Calculated properties

Ba$_2$Bi$_2$Se$_7$ in Imma, No. 74
functional: MACE-MPA-0 (machine-learned potential)
lowest zone-centre optic mode frequency (negative when imaginary): -105.4 cm^-1

ZnAg$_2$SiTe$_3$S in P1, No. 1
functional: PBEsol
lowest zone-centre optic mode frequency (negative when imaginary): 24.08 cm^-1

RuCo$_2$Ni$_2$Si$_{10}$ in R3m, No. 160, under biaxial strain of -3.6% in the (0001) plane
functional: HISS
calculated bandgap energy: 0.0 eV

Mg$_2$NbN$_3$ in Cmce, No. 64
functional: PBEsol
calculated smallest direct gap: 1.426 eV